DFT results

MACE-MPA-0 (machine-learned potential) gives tetragonal lead tin magnesium telluride PbSn2Mg2Te5 in I4mm, no. 107 (+3% uniaxial strain along [110]) an energy relative to the unstrained cell of 6.349 meV/atom and a uniaxial stress, positive in tension of 2.078 GPa.